{"formula": "Al(CH3)(iPr-amd) adsorbed on Al-terminated Ni2Al3(10-11)", "case": "iPr-amd: N,N'-diisopropylacetamidinate", "xc": "rev-vdW-DF2", "Δφ on adsorption at 1.93 nm² per adsorbate [eV]": -0.44, "highest harmonic wavenumber of the adsorbate [cm^-1]": 3057}